Task: estimate the PBEsol on HSE06 geometries result for Hf on Zr's site next to Ti on Zr's site in monoclinic ZrO2 in P21/c (charge -2, spin 1, about C1 symmetry, nucleus: Zr with 7 O at 1.98 to 2.32 Å, 3.93 Å from the atom with the most spin) (remark: hardly checked against measurements for such a metal; the isotropic part is numerically unsure by about 3 MHz; the isotropic part lacks core polarization).
Answer: ⁹¹Zr Fermi contact term A_iso 1.80 MHz

Task: estimate the PBEsol on HSE06 geometries result for C on O's site next to Si on Hf's site in HfZrO4 in Pc (polar orthorhombic phase, Hf and Zr in alternate (001) planes, charge +1, spin 1/2, on the O site with 2 Hf and 1 Zr at a mean 2.11 Å, about C1 symmetry, nucleus: Zr with 7 O at 2.02 to 2.87 Å and 1 C at 2.45 Å, 2.45 Å from the atom with the most spin) (remark: the isotropic part is numerically unsure by about 3 MHz; the isotropic part lacks core polarization).
Answer: ⁹¹Zr Fermi contact term A_iso 11.4 MHz

Task: estimate the HSE06 result for Zr on Hf's site next to interstitial N in monoclinic HfO2 in P21/c (charge +2, spin 1/2, about C1 symmetry, nucleus: Zr with 7 O at 2.07 to 2.29 Å and 1 N at 2.40 Å, part of the defect, 2.4 Å from the atom with the most spin) (remark: the isotropic part is numerically unsure by about 3 MHz; the isotropic part lacks core polarization).
Answer: ⁹¹Zr Fermi contact term A_iso 5.72 MHz

Q: What does PBEsol on HSE06 geometries give for Si incorporated on the Y sublattice paired with Zr incorporated on the Y sublattice in cubic yttrium sesquioxide (charge +1, spin 1/2, on the Y site with 6 O at a mean 2.28 Å and the Y site with 6 O at a mean 2.28 Å, about C1 symmetry, nucleus: Zr with 6 O at 2.05 to 2.76 Å, part of the defect and with the most spin) (remark: hardly checked against measurements for such a metal; this charge is never the stable one; much of the isotropic part may be the PAW potential's error; the isotropic part is numerically unsure by about 3 MHz; the orbital term is left out, and may be large; the isotropic part lacks core polarization)?
A: The ⁹¹Zr Fermi contact term A_iso is -138 MHz.

Q: What does PBEsol on HSE06 geometries give for Ge on Al's site next to Zr on Al's site in α-Al2O3 in R-3c (charge +1, spin 1/2, about C3 symmetry, nucleus: Zr with 6 O at 2.04 to 2.08 Å, part of the defect, 2.74 Å from the atom with the most spin) (remark: this charge is never the stable one; the isotropic part is numerically unsure by about 3 MHz; the isotropic part lacks core polarization)?
A: The ⁹¹Zr Fermi contact term A_iso is 10.7 MHz.

Q: What does PBEsol on HSE06 geometries give for interstitial H next to interstitial H in ZrSiO4 in I41/amd (charge -1, spin 1/2, about C1 symmetry, nucleus: Zr with 8 O at 2.15 to 2.30 Å and 2 H at 2.29 to 2.46 Å, 3.63 Å from the atom with the most spin) (remark: hardly checked against measurements for such a metal; this charge is never the stable one; much of the isotropic part may be the PAW potential's error; the isotropic part is numerically unsure by about 3 MHz; the orbital term is left out, and may be large; the isotropic part lacks core polarization)?
A: The ⁹¹Zr Fermi contact term A_iso is 28.4 MHz.